Calculated properties

compound & system & theory & remark & reactant adsorption energy (negative if bound) [eV] & energy of reaction between isolated reactants and isolated products [eV] & reaction energy from separated reactants to adsorbed products, before desorption [eV] & energy of desorption of the gaseous product [eV] \\
\hline
H-covered Si(001)-2×1 & reaction Si3H8(g) + H* → SiH3* + Si2H6(g) (exchange with a surface group; the molecule's Si atom gives one of its own H atoms to the leaving group, and takes the surface's) at a surface Si atom, 2.36 nm² cell & HSE06-D3(BJ)//r2SCAN+rVV10 & not checked against measurements & -0.66 & -0.32 & -0.71 & 0.39 \\